Task: estimate the CCSD(T)//ωB97X-D3(BJ) result for the gas-phase dissociative electron attachment e⁻ + PCl2(NHtBu) → PCl(NHtBu) + Cl⁻ (remark: not checked against measurements).
Answer: thermochemical threshold Eth(0 K) -0.07 eV

Q: What does r2SCAN+rVV10//rev-vdW-DF2 give for the RuF5* + AlH2* → RuF4* + AlH2F* step on the (110) surface of RuAl with mixed Al/Ru termination (remark: this method puts whole depositions too far uphill; the energy of spin polarization is rev-vdW-DF2's; the slab's lower magnetic state isn't used)?
A: The reaction energy with each species adsorbed separately is -2.66 eV.

Task: estimate the LAK on r2SCAN geometries result for a Ga atom (bonded to 4 O; 2.98 Å from the defect) at an O vacancy holding one H (charge -1; as H on metal; the missing O was bonded to 2 In and 2 Zn; nearest metals Zn at 1.8 Å, Zn at 2.0 Å, In at 2.1 Å, In at 2.6 Å and Zn at 3.8 Å) in InGaZnO4 with an amorphous structure (remark: such values missed their lab check; a learned potential made the glass; it may ionize in a larger cell; metals trap two of the electrons, and in HSE06 such forms are almost never as stable as charge +1).
Answer: ⁷¹Ga quadrupole coupling constant (C_Q) -20.4 MHz

Q: What does r2SCAN+rVV10 with HSE06 band edges give for the Pd interstitial in Ge4SeS3 [P-1] (ordered alloy) (remark: a lower state may be missing; a further charge may be stable; a charge may not be stable)?
A: The maximum stable charge state, q_max is 2 e.

Task: estimate the r2SCAN meta-GGA result for an O atom (bonded to 3 In and 1 Ga; 3.00 Å from the defect) at an O vacancy holding one H (charge +1; as H on metal; the missing O was bonded to 3 In; nearest metals In at 2.0 Å, In at 2.1 Å, In at 2.3 Å, Zn at 2.8 Å and Ga at 3.3 Å) in non-crystalline In–Ga–Zn oxide with [In]:[Ga]:[Zn] = 3:1:1 (remark: such values missed their lab check; a learned potential made the glass; includes a lasting rearrangement of the glass).
Answer: oxygen-17 quadrupolar coupling C_Q -3.76 MHz and EFG asymmetry parameter η 0.40

Task: estimate the r2SCAN+rVV10 on rescaled rev-vdW-DF2 geometries result for Ru in place of one Si atom in the top plane of the Si/Ti-terminated Ti5Si3(0001) surface (remark: the same calculation in rev-vdW-DF2 missed its lab check on pure metals; the slab may have a lower magnetic state).
Answer: formation energy of substitutional Ru on the Si site (referenced to the elemental solids) 1.34 eV

Task: estimate the DFT (PBEsol) result for the band of the bend of OH bonded to Si (the higher in wavenumber of 2 such; 2 modes per cell) at the reacting site after the step O-SiMe3* + Sn(NMe2)4 → O-Sn(NMe2)3* + SiMe3(NMe2) (earlier: SiMe3(NMe2) binds at O-H and loses NMe2 as HNMe2) on α-cristobalite SiO2(101) with 4.9 single silanols per nm² (1.6 nm² cell) (remark: such values missed their lab check in r2SCAN+rVV10; the product may have lower forms).
Answer: harmonic freq. (intensity-weighted avg.) 1051 1/cm

Task: estimate the HSE06 hybrid DFT result for the Al–N complex (Al(In)–N(O)) in bixbyite In2O3 (charge 0, spin 1/2, on the In site with 6 O at a mean 2.18 Å, about C1 symmetry, nucleus: O with 4 In at 2.16 to 2.21 Å, 2.86 Å from the atom with the most spin).
Answer: oxygen-17 hyperfine interaction tensor eigenvalue closest to zero -3.93 MHz, ¹⁷O HFC principal value Aii (second largest in magnitude) -4.27 MHz, ¹⁷O A-tensor eigenvalue of largest magnitude -21.4 MHz and core spin-polarisation contribution to A_iso(¹⁷O) 4.61 MHz

Q: What does r2SCAN on r2SCAN+rVV10 geometries give for a surface Cu atom (bonded to 9 Cu, and to Cl and Al of the adsorbate; 0.1 Å above the adsorbate-free surface's top heavy atom) beside the adsorbed product of the step AlCl3 → AlCl2* + Cl* on bare Cu(111) (coverage 1.14 per nm²) (remark: the product may have lower forms)?
A: The Bader effective charge of copper in the ground state is 0.11 e and the Bader atomic charge q(Cu) in the core-hole final state, hole charge counted is 0.61 e.

Q: What does DFT (PBEsol) give for a 5-atom Pd cluster on hydroxylated monoclinic HfO2(-111), with 2.3 terminal OH and 2.3 bridging OH per nm² (most stable configuration found, no reaction with the surface) (remark: the same calculation in r2SCAN+rVV10 missed its lab check; may include a change of the surface itself; a cluster reacted with the surface in this method)?
A: The dissociation energy for loss of one atom as an isolated adatom is 0.56 eV.

Q: What does PBEsol on HSE06 geometries give for a substitutional Ge impurity at the Y site in bixbyite Y2O3 (charge 0, spin 1/2, on the Y site with 6 O at a mean 2.28 Å, about C3 symmetry, nucleus: Y with 6 O at 2.27 to 2.32 Å, 5.45 Å from the atom with the most spin, mean of 3 alike) (remark: this charge is never the stable one)?
A: The Voronoi spin population of the atom is 0.001 electrons.

Task: estimate the one-shot HSE06 on r2SCAN+rVV10 orbitals and geometries result for a free-standing (001) slab of antipolar orthorhombic (Pbca) Hf0.5Zr0.5O2 with 6 cation layers (indexed on a 10.0 × 5.2 × 5.1 Å cell, Hf and Zr in alternate planes, bare, doped with 2 N for O and 1 O vacancy per 53 Å² cell, dopants in the outermost cation layer) (remark: not checked against measurements; includes a lasting rearrangement of the host).
Answer: energy of solution of nitrogen from NH3, releasing H2O 2.297 eV per N

Task: estimate the HSE06 hybrid DFT result for Al on Zr's site next to F on O's site in monoclinic ZrO2 [P21/c] (charge +1, spin 1/2, on the O site with 3 Zr at a mean 2.09 Å, about C1 symmetry, nucleus: O with 1 Al at 1.93 Å and 3 Zr at 2.24 to 2.77 Å, 2.38 Å from the atom with the most spin) (remark: a lower, rearranged state exists).
Answer: site-projected net spin of p character (PAW sphere) 0.173 electrons

Task: estimate the r2SCAN meta-GGA result for an N vacancy with added Cl near the interface of Si3N4 on the polar faces of Al0.25Ga0.75N (1.4 Å into the Al0.25Ga0.75N from interface 1, the metal face, (0001), of Al0.25Ga0.75N against Si3N4) (remark: one site in one model; not checked against measurements).
Answer: passivation reaction energy Er (products minus reactants) using Cl2 molecules as the reference, with the Fermi level halfway between the Al0.25Ga0.75N band edges -0.96 eV and passivation energy ΔE_pass with HCl as precursor and 1/2 H2 as by-product (negative = exothermic), EF at midgap of Al0.25Ga0.75N 0.01 eV

Q: What does PBEsol on HSE06 geometries give for an O vacancy (charge +2; at the interface; nearest its centre are O at 1.5 Å, Ga at 1.9 Å and Al at 1.9 Å) in a stack of overlayer of Al2O3 on (001)-oriented In0.5Ga0.5As terminated by cations (remark: atoms' shifts narrowly missed their lab check; one small model of the interface; the alloy is an ordered stand-in)?
A: The defect-induced initial-state O 1s core-level shift for one atom 3.6 Å from the defect center is 0.36 eV, the defect-induced initial-state In 3d core-level shift for one atom 4.0 Å from the defect center is 0.36 eV, the defect-induced initial-state Al 2p core-level shift for one atom 4.0 Å from the defect center is 1.14 eV, the initial-state O 1s core-electron binding energy shift (ΔCEBE) induced by the defect on one atom lying 4.1 Å from its centre, the lower in value of 2 classes at that radius is 0.37 eV and the initial-state O 1s BE shift due to the defect for the atom with the higher of 2 distinct values 4.1 Å from its center is 0.45 eV.

Q: What does HSE06 hybrid DFT give for the C–N complex (C(Ge)–N(Ge)) in Ge (lowest-energy configuration for each charge state)?
A: The (0/-1) charge transition level above the VBM at -1.5% hydrostatic volume change is 0.334 eV, the defect level (0/-1) above Ev with -2% biaxial strain in the (001) plane, in the energetically preferred orientation is 0.226 eV, the CTL (0/-1) from the valence band edge at -1% strain, [110] uniaxial loading, most favourable orientation is 0.266 eV and the CTL (0/-1) from the valence band edge at +1% strain, [110] uniaxial loading, most favourable orientation is 0.298 eV.